DFT results

Task: estimate the HSE06+D3(BJ) result for a N-on-S substitution (N_S) (site 2 of 3) in Mo1 S6 Se2 Ta3 (#44) (1/12 substitution).
Answer: DOS near EF (about ±0.4 eV) 0.276 states/eV per atom

Task: estimate the r2SCAN+SOC result for Ni1 Ti3 (#44).
Answer: DOS near EF (about ±0.4 eV) 1.091 states/eV per atom

Q: What does LDA give for a neutral Ti antisite on the Si site (Ti_Si) (next to 1 Ni, 3 Si and 3 Ti) in Co1 Ni2 Si10 Ti2 (#166) (45-atom supercell)?
A: The DOS near EF (about ±0.4 eV) is 0.438 states/eV per atom, the net magnetic moment of the simulation cell (spin only) is 0.000 μ_B and the largest single-site spin moment (m_max) is 0.000 μ_B.

Q: What does HSE06 give for Au1 Ga1 Pd2 Sc4 (#166)?
A: The DOS near EF (about ±0.4 eV) is 0.495 states/eV per atom.

Task: estimate the r²SCAN result for Cu6 Ni1 Zn1 (#123).
Answer: DOS near EF (about ±0.4 eV) 0.348 states/eV per atom

Q: What does PBEsol give for an Au-on-Pd substitution (Au_Pd) (4-fold site) in Ag1 Al4 Pd3 Y2 (#21) (1/9 substitution)?
A: The DOS near EF (about ±0.4 eV) is 0.598 states/eV per atom.

Task: estimate the LDA result for Al4 Au3 Ga1 La2 (#115).
Answer: DOS near EF (about ±0.4 eV) 0.440 states/eV per atom

Q: What does r²SCAN give for Mg substituting for Ag in PtAg3 (Pm-3m) (1 in 24)?
A: The DOS near EF (about ±0.4 eV) is 0.257 states/eV per atom.

Task: estimate the HSE06 result for BaCu2Al3 (Cmcm).
Answer: DOS near EF (about ±0.4 eV) 0.220 states/eV per atom

Task: estimate the r2SCAN+SOC result for an Ag-on-Rh substitution (Ag_Rh) (next to 6 Sc and 2 Zr) in Rh6 Sc5 Zr1 (#12) (1/18 substitution).
Answer: DOS near EF (about ±0.4 eV) 0.523 states/eV per atom

Q: What does BEEF-vdW give for Hg substituting for Au in TiAu2Cu (P4/mmm) (1 in 16)?
A: The DOS near EF (about ±0.4 eV) is 0.650 states/eV per atom, the spin polarization near the Fermi level is 12.67 %, the net magnetic moment of the simulation cell (spin only) is 6.855 μ_B and the largest single-site spin moment (m_max) is 0.647 μ_B.

Task: estimate the HISS result for a Nb-on-Ti substitution (Nb_Ti) (8-fold site) in Mn5Si3-type Ti5Si3 (1/30 substitution).
Answer: DOS near EF (about ±0.4 eV) 0.373 states/eV per atom

Task: estimate the HSE06 result for a neutral Cu vacancy (site 2 of 4) in Cu9Zn2Ge (P4/mmm) (48-atom cell).
Answer: DOS near EF (about ±0.4 eV) 0.221 states/eV per atom

Q: What does GFN1-xTB (tight binding) give for Te substituting for Se (site 1 of 3) in Nb2W2S5Se3 (Pm) (1 in 6)?
A: The DOS near EF (about ±0.4 eV) is 0.788 states/eV per atom.

Task: estimate the r²SCAN result for Mo3 Ti5 (#25).
Answer: DOS near EF (about ±0.4 eV) 1.344 states/eV per atom

Task: estimate the HSE12 result for a neutral Ni-on-Al antisite (12-fold site) in Ti6Ni7Al16 (Fm-3m) (29-atom cell).
Answer: DOS near EF (about ±0.4 eV) 0.238 states/eV per atom

Q: What does r²SCAN give for SrCa2Ag9 (C2/m)?
A: The DOS near EF (about ±0.4 eV) is 0.396 states/eV per atom.

Task: estimate the rVV10 result for a Te-on-S substitution (Te_S) (site 7 of 8) in Hf1 Nb1 S8 Sn2 (#156) (1/24 substitution) (remark: doubtful: the cells may differ in a second way, such as a distortion that only some of them made, so their differences needn't come from the stated change).
Answer: DOS near EF (about ±0.4 eV) 0.248 states/eV per atom

Q: What does HSE12s give for Ga1 Sn2 Ti6 (#157)?
A: The DOS near EF (about ±0.4 eV) is 0.647 states/eV per atom.

Task: estimate the r2SCAN+rVV10 result for Co4 Cr1 (#12) (remark: doubtful).
Answer: DOS near EF (about ±0.4 eV) 1.010 states/eV per atom, spin polarization near the Fermi level -59.42 % and largest single-site spin moment (m_max) 2.538 μ_B

Q: What does PBEsol give for Fe1 P1 Zr1 (#62)?
A: The DOS near EF (about ±0.4 eV) is 0.719 states/eV per atom, the modulus of rigidity (Hill average) is 131.3 GPa, the E_Hill is 328.2 GPa, the Poisson's ratio (Hill) is 0.250, the longitudinal wave speed cL in a polycrystal is 7.356 km s⁻¹ and the polycrystalline shear wave velocity is 4.249 km s⁻¹.

Q: What does LDA (VWN) give for zeta′-Au5Sn?
A: The DOS near EF (about ±0.4 eV) is 0.295 states/eV per atom.

Task: estimate the BEEF-vdW result for a neutral Pd antisite on the Zn site (Pd_Zn) (13-fold site) in Hf1 Pd1 Zn4 (#123) (24-atom supercell).
Answer: DOS near EF (about ±0.4 eV) 0.478 states/eV per atom

Task: estimate the r2SCAN+D3(BJ)-ATM result for Br5 Cl1 Cs2 Ta1 (#107).
Answer: DOS near EF (about ±0.4 eV) 0.781 states/eV per atom

Q: What does HSE06 give for a neutral missing Ni atom (v_Ni) (site 3 of 3) in Al6 Ni5 Pt1 (#47) (24-atom supercell)?
A: The DOS near EF (about ±0.4 eV) is 0.286 states/eV per atom.

Task: estimate the PBEsol result for HfZrCTe (P63mc).
Answer: DOS near EF (about ±0.4 eV) 0.255 states/eV per atom

Q: What does PBEsol give for a Mn-on-Cr substitution (Mn_Cr) in Cr1 Ir1 Ti2 (#123) (12.5% Mn doping)?
A: The DOS near EF (about ±0.4 eV) is 0.766 states/eV per atom and the largest single-site spin moment (m_max) is 0.398 μ_B.

Task: estimate the HSE06 result for a neutral missing Pt atom (v_Pt) (site 2 of 3) in Ca2 Ga3 Hf1 Pt4 (#115) (30-atom supercell).
Answer: DOS near EF (about ±0.4 eV) 0.425 states/eV per atom

Q: What does rVV10 give for Co3 Sc1 Ti2 (#123)?
A: The DOS near EF (about ±0.4 eV) is 0.834 states/eV per atom, the spin polarization near the Fermi level is 23.27 % and the largest single-site spin moment (m_max) is 0.873 μ_B.

Task: estimate the rev-vdW-DF2 result for Cu substituting for Fe (site 1 of 2) in Fe3Pd5 (P4/mmm) (16.7% Cu).
Answer: DOS near EF (about ±0.4 eV) 0.789 states/eV per atom, spin polarization near the Fermi level -46.58 %, net magnetic moment of the simulation cell (spin only) 17.91 μ_B and largest single-site spin moment (m_max) 3.158 μ_B

Task: estimate the r²SCAN result for a neutral Nb-on-Ru antisite in TiNbWRu (Pmmm) (32-atom cell).
Answer: DOS near EF (about ±0.4 eV) 0.662 states/eV per atom

Q: What does r2SCAN-L give for a neutral Co vacancy in WCoNi2 (I-4m2) (32-atom cell)?
A: The DOS near EF (about ±0.4 eV) is 0.763 states/eV per atom.